Calculated properties

r²SCAN+rVV10 gives a free-standing (001) slab of antipolar orthorhombic (Pbca) ZrO₂ with 6 cation layers (indexing cell: 10.1 × 5.3 × 5.1 Å, surface substitution: O → 2 F, count on each face: 2 per 53 Å² cell) (remark: not checked against measurements) an average bond length of surface F bonded to 1 cation of 1.92 Å, a mean QTAIM charge of surface fluorine bonded to 1 cation of -0.70 e, an avg. bond length of surface F (CN = 2) of 2.16 Å, an avg. Bader charge of surface F (CN = 2) of -0.76 e, an avg. bond length of surface O (CN = 2) of 1.98 Å and an avg. Bader charge of surface O (CN = 2) of -1.27 e.

DFT-r2SCAN predicts that the N interstitial in tantalum silicide (TaSi₂) in P6₂22 (at 1 bar N₂, assuming no compound formation) (remark: not checked against measurements) has a log10 of the nitrogen solubility (atoms per host atom) at 100 °C of -28.9, a log10 of the nitrogen solubility (atoms per host atom) at 400 °C of -18.1 and a log10 of the nitrogen solubility (atoms per host atom) at 800 °C of -13.1.

HSE06 on r²SCAN geometries predicts that an In atom (with a share of the trapped electrons; neighbours O at 2.17, 2.21, 2.34, 2.51 and 2.58 Å; nearest metal In at 3.06 Å; 2.91 Å from the defect) at interstitial H (charge -1; as a hydroxyl; nearest metals In at 2.3 Å, Zn at 2.4 Å, In at 2.5 Å, In at 2.7 Å and In at 2.9 Å) in amorphous multicomponent oxide with In, Ga and Zn cations in a mole ratio of 10:1:1 (remark: such values missed their lab check, which had only other elements; a learned potential made the glass; it may ionize in a larger cell; metals trap two of the electrons, and in HSE06 such forms are almost never as stable as charge +1; includes a lasting rearrangement of the glass; the sign means little, as η is near 1) has a C_Q (e²qQ/h) of ¹¹⁵In of -316 MHz and an electric field gradient asymmetry parameter of 0.93.

DFT-r2SCAN predicts that an O atom (bonded to 4 In at 2.06 to 2.25 Å) in amorphous In-Zn-O with In:Zn = 2:1 (pristine, quenched model 4) (remark: such values missed their lab check; a learned potential made the glass; the sign means little, as η is near 1) has a ¹⁷O quadrupolar coupling constant C_Q of 2.50 MHz and an electric field gradient asymmetry parameter of 0.90.